Formula, Space group, Theory, Average volume per atom [A^3/atom]
C28H26FeN4O18, #2, r2SCAN+rVV10, 8.8
CoIn2Sc3, #123, r2SCAN, 20.2